C on N's site in a stack of monoclinic HfO2(010) between TiN(001) electrodes with 7.5 more O per nm² (in the electrode's outer plane at interface 1, at a site bonded to 5 Ti, 9.4×10¹³ per cm²) was studied in LAK (remark: one site in one model; only its sign was checked against measurements), where its electron barrier shift (positive for an increase in effective work function) equals 0.05 eV.